Simulation summary

compound & space group & method & result \\
\hline
Sr2AlIrO6 & Fm-3m & DFT-r2SCAN & field gradient Vzz (Sr) 0.04 ×10²¹ V/m²; field gradient's asymmetry (Sr) 0.00; quadrupole coupling size (Sr) 0.295 MHz; highest NQR line (Sr) 0.049 MHz; field gradient Vzz (Al) -0.02 ×10²¹ V/m²; field gradient Vzz (O) 9.49 ×10²¹ V/m² \\
Pd$_2$PtTe$_6$ & C2/m & r2SCAN+rVV10 & field gradient Vzz (Pd) 2.24 ×10²¹ V/m²; field gradient's asymmetry (Pd) 0.00; quadrupole coupling size (Pd) 35.7 MHz; highest NQR line (Pd) 10.7 MHz \\
C$_3$H$_3$MnNaO$_6$ & P2$_1$3 & r2SCAN+U+rVV10 & field gradient Vzz (C) 4.01 ×10²¹ V/m²; field gradient's asymmetry (C) 0.41 \\
Y3Ni2 & Cmmm & DFT-r2SCAN & field gradient Vzz (Ni) -3.37 ×10²¹ V/m²; field gradient's asymmetry (Ni) 0.00; quadrupole coupling size (Ni) 13.2 MHz; highest NQR line (Ni) 6.60 MHz \\
CsYSiS$_4$ & P2$_1$ & r2SCAN+rVV10 & field gradient Vzz (Si) -1.08 ×10²¹ V/m²; field gradient's asymmetry (Si) 0.69 \\
TlWF$_6$ & P-1 & r2SCAN+U & field gradient Vzz (Tl) 3.83 ×10²¹ V/m²; field gradient's asymmetry (Tl) 0.56; field gradient Vzz (W) -25.9 ×10²¹ V/m²; field gradient's asymmetry (W) 0.96 \\
K$_3$Ca$_2$PaSe$_6$ & C2/m & r2SCAN+rVV10 & field gradient Vzz (Ca) 0.63 ×10²¹ V/m²; field gradient's asymmetry (Ca) 0.12; quadrupole coupling size (Ca) 0.622 MHz; highest NQR line (Ca) 0.133 MHz; field gradient Vzz (Pa) 5.04 ×10²¹ V/m²; field gradient's asymmetry (Pa) 0.06 \\
Ba$_2$BiNbO$_6$ & R-3 & DFT-r2SCAN & field gradient Vzz (O) 2.28 ×10²¹ V/m²; field gradient's asymmetry (O) 0.37; quadrupole coupling size (O) 1.41 MHz; highest NQR line (O) 0.414 MHz \\
ScPt & Cmcm & DFT-r2SCAN & field gradient Vzz (Sc) 0.42 ×10²¹ V/m²; field gradient's asymmetry (Sc) 0.85; quadrupole coupling size (Sc) 2.24 MHz; highest NQR line (Sc) 0.444 MHz \\
TbCuIn & P-62m & DFT-r2SCAN & field gradient Vzz (In) -6.54 ×10²¹ V/m²; field gradient's asymmetry (In) 0.01; quadrupole coupling size (In) 122 MHz; highest NQR line (In) 20.3 MHz \\
CdGaBrCl$_4$ & C2/m & r2SCAN+rVV10 & field gradient Vzz (Cd) 3.98 ×10²¹ V/m²; field gradient's asymmetry (Cd) 0.99; field gradient Vzz (Ga) -8.84 ×10²¹ V/m²; field gradient's asymmetry (Ga) 0.64; quadrupole coupling size (Ga) 36.6 MHz; highest NQR line (Ga) 19.5 MHz \\
Y$_3$Pt$_2$CuIn$_3$ & P-62m & DFT-r2SCAN & field gradient Vzz (Y) 5.45 ×10²¹ V/m²; field gradient's asymmetry (Y) 0.07; field gradient Vzz (Cu) 3.07 ×10²¹ V/m²; field gradient's asymmetry (Cu) 0.00; quadrupole coupling size (Cu) 16.3 MHz; highest NQR line (Cu) 8.17 MHz \\
LiPa$_2$O$_5$ & C2/c & DFT-r2SCAN & field gradient Vzz (Li) -0.17 ×10²¹ V/m²; field gradient's asymmetry (Li) 0.36; quadrupole coupling size (Li) 0.165 MHz; highest NQR line (Li) 0.084 MHz \\
Sc$_2$Ti$_2$Sn$_2$N & I4/mmm & DFT-r2SCAN & field gradient Vzz (Sc) -2.69 ×10²¹ V/m²; field gradient's asymmetry (Sc) 0.07; quadrupole coupling size (Sc) 14.3 MHz; highest NQR line (Sc) 3.06 MHz; field gradient Vzz (Ti) -7.61 ×10²¹ V/m²; field gradient's asymmetry (Ti) 0.14 \\
Cu3Se2Br & Cc & DFT-r2SCAN & field gradient Vzz (Br) -2.81 ×10²¹ V/m²; field gradient's asymmetry (Br) 0.24; quadrupole coupling size (Br) 21.0 MHz; highest NQR line (Br) 10.6 MHz \\
KMgAs & P4/nmm & r2SCAN+rVV10 & field gradient Vzz (K) 0.117 ×10²¹ V/m²; field gradient's asymmetry (K) 0.00; quadrupole coupling size (K) 0.171 MHz; highest NQR line (K) 0.086 MHz; field gradient Vzz (Mg) 0.56 ×10²¹ V/m²; field gradient's asymmetry (Mg) 0.00 \\